Computed values

SrCd6Zn4 (P-6m2) | PET-OMat-S (machine-learned potential) | energy of formation -0.12 eV/atom
CsCuSe<sub>2</sub>Zn (Cmme) | PET-OMAD-S (machine-learned potential) | energy of formation -0.69 eV/atom